DFT results

amorphous InGaZnO4 (cooled at 270 K/ps), In atom (bonded to 5 O; 3.87 Å from the defect) at an O vacancy holding one H (charge +1; as H on metal; the missing O was bonded to 2 In and 1 Ga; nearest metals Ga at 1.9 Å, In at 2.3 Å, In at 2.6 Å, Zn at 2.8 Å and In at 3.1 Å) | r2SCAN (remark: such values missed their lab check, which had only other elements; a learned potential made the glass) | quadrupole coupling constant C_Q of ¹¹⁵In: -108 MHz | asymmetry ηQ of the quadrupole coupling tensor: 0.87